Simulation summary

Ru(0001), with a quarter layer of O in hcp hollows (2×2), band of the symmetric Ru-O stretch of O bonded to three Ru (4 modes per cell), 1.0 nm² cell by rev-vdW-DF2 (remark: not checked against measurements) → infrared band strength per cell for out-of-plane polarisation 13 km/mol
OH-terminated α-cristobalite SiO2(101) with 4.9 single Si-OH groups per nm², band of the O-H stretch of hydrogen-bonded OH bonded to Si (one mode per cell) at the reacting site before the step O-Hf(C5H5)2Cl* + H2O → O-Hf(C5H5)2(OH)* + HCl (earlier: HfCp2Cl2 binds at O-H and loses Cl as HCl), simulation cell of 1.6 nm² by r2SCAN+rVV10 (remark: not checked against measurements) → infrared band strength per cell for out-of-plane polarisation 160 km/mol
(0001) face of beta-Si3N4 carrying 6.0 NH2 sites and 6.0 NH sites per nm², band of the C-C stretch of CH3 bonded to C (mixed with the rock of CH3 bonded to C; the higher in wavenumber of 2 such; 2 modes per cell) at the reacting site after the step N-H* + Hf(NEtMe)4 → N-Hf(NEtMe)3* + HNEtMe, simulation cell of 1.5 nm² by DFT-PBEsol (remark: not checked against measurements; the product may have lower forms; rough, from few k-points) → IR band intensity per simulation cell (sum over both field directions parallel to the surface) 8.7 km/mol
otherwise hydrogen-terminated Si(110) surface, band of the bend of SiH bonded to Ge and two Si (2 modes per cell) beside the reacting site before the step SiH3CH3(g) → SiH2CH3* + H* (at two bonded surface atoms (bare Ge and bare Ge)), simulation cell of 1.3 nm² by rev-vdW-DF2 (remark: not checked against measurements) → infrared band strength per cell for out-of-plane polarisation 1.3 km/mol
uncovered (110) face of molybdenum, band of the bend of SiH bonded to four Mo (the lower in wavenumber of 2 such; one mode per cell) at the reacting site after the step SiH3* → SiH2* + H* (earlier: SiH4 dissociates at its bond to H), simulation cell of 1.1 nm² by DFT-PBEsol (remark: not checked against measurements; the product may have lower forms) → infrared band strength per cell for out-of-plane polarisation 0.0 km/mol
H-terminated Si0.5Ge0.5(100)-(2×1) (one H per dimer atom), band of the bend of GeH bonded to Ge and two Si (mixed with the bend of GeH bonded to two Ge and Si; 4 modes per cell), simulation cell of 1.2 nm² by DFT-PBEsol (remark: not checked against measurements; one random arrangement of the alloy) → infrared band strength per cell for out-of-plane polarisation 0.7 km/mol
bare m-HfO2(-111), band of the Hf-Cl stretch of Cl bonded to Hf (one mode per cell) at the reacting site before the step HfCl3* → HfCl2* + Cl* (earlier: HfCl4 dissociates at its bond to Cl), simulation cell of 1.3 nm² by DFT-PBEsol (remark: not checked against measurements) → infrared band strength per cell for out-of-plane polarisation 31 km/mol
bare Ir(111), band of the C-H stretch of CH bonded to two C and Ru (5 modes per cell) at the reacting site after the step RuCp2 → Ru(C5H5)* + C5H5*, 1.0 nm² cell by r2SCAN+rVV10 (remark: not checked against measurements; the product may have lower forms) → infrared band strength per cell for out-of-plane polarisation 1.9 km/mol